Simulation summary

Formula & Symmetry & Method & Theoretical band gap [eV] \\
\hline
Li₂CdSiSe₄ & I4̄2m & HSE06 & 2.82 \\